When Ag2Zn in #69 is calculated with optB88-vdW, the density of states within about 0.2 eV of the Fermi level is 0.280 states/eV per atom and the mean Fermi velocity is 11.52 10⁵ m/s.
When CaNi4SiP2 in P4/mmm is calculated with DFT (PBEsol), the density of states within about 0.2 eV of the Fermi level is 0.587 states/eV per atom, the shear modulus (Hill average) is 65.22 GPa, the Young's modulus (Hill average) is 170.9 GPa, the elastic constant C11 is 260.6 GPa, the elastic constant C12 is 79.87 GPa and the elastic constant C13 is 105.0 GPa.
We ran HSE06 hybrid DFT on SrCuSn in P63/mmc and found that its density of states within about 0.2 eV of the Fermi level is 0.544 states/eV per atom.
We ran HSE06 hybrid DFT on Heusler HfPd2Sn in Fm-3m (+1.6% biaxial strain in the (001) plane, other dimensions held) and found that its density of states within about 0.2 eV of the Fermi level is 0.307 states/eV per atom, its mean Fermi velocity is 6.288 10⁵ m/s, its energy relative to the unstrained cell is 8.700 meV/atom and its mean in-plane stress, positive in tension is 4.776 GPa.
When PdNi2Ge4 in R-3m (+1.5% biaxial strain in the (0001) plane) is calculated with DFT (PBEsol), the density of states within about 0.2 eV of the Fermi level is 0.344 states/eV per atom, the energy relative to the unstrained cell is 5.365 meV/atom and the mean in-plane stress, positive in tension is 3.760 GPa.
We ran HSE06 hybrid DFT on Ti3Mo3Ge2Si in #189 (uniaxially strained by -2% along [0001]) and found that its density of states within about 0.2 eV of the Fermi level is 0.486 states/eV per atom, its energy relative to the unstrained cell is 4.827 meV/atom and its uniaxial stress, positive in tension is -5.143 GPa.
We ran r2SCAN+rVV10 on Ge2TeSe4S2 in #5 and found that its density of states within about 0.2 eV of the Fermi level is 0.077 states/eV per atom.
When Nb2WCN2 in #38 is calculated with HSE12+SOC, the density of states within about 0.2 eV of the Fermi level is 0.048 states/eV per atom.
We ran DFT-LDA on ordered Hf0.5Zr0.5SeTe in #164 and found that its density of states within about 0.2 eV of the Fermi level is 0.258 states/eV per atom.
We ran LDA (VWN) on Zr4N in #65 and found that its density of states within about 0.2 eV of the Fermi level is 0.750 states/eV per atom.
When IrNiCu in #107 (at 10 GPa) is calculated with r2SCAN+SOC, the density of states within about 0.2 eV of the Fermi level is 1.193 states/eV per atom and the mean Fermi velocity is 2.660 10⁵ m/s.
When hexagonal WC in P-6m2 is calculated with DFT-LDA, the density of states within about 0.2 eV of the Fermi level is 0.149 states/eV per atom.
We ran rev-vdW-DF2 on Ru (elemental ruthenium) (uniaxially strained by +3% along [11-20]) and found that its density of states within about 0.2 eV of the Fermi level is 0.836 states/eV per atom, its mean Fermi velocity is 6.300 10⁵ m/s, its energy relative to the unstrained cell is 17.81 meV/atom and its uniaxial stress, positive in tension is 12.98 GPa.
We ran DFT (PBEsol) on BaNiPF in #129 (-1.6% isotropic strain within the (001) plane) and found that its density of states within about 0.2 eV of the Fermi level is 0.428 states/eV per atom, its energy relative to the unstrained cell is 3.647 meV/atom and its mean in-plane stress, positive in tension is -1.998 GPa.
We ran HSE12 on CaAuInGa in C2/m (at 1.5 GPa) and found that its density of states within about 0.2 eV of the Fermi level is 0.225 states/eV per atom.
When CdPtSn2O6 in #65 is calculated with rVV10, the density of states within about 0.2 eV of the Fermi level is 0.077 states/eV per atom.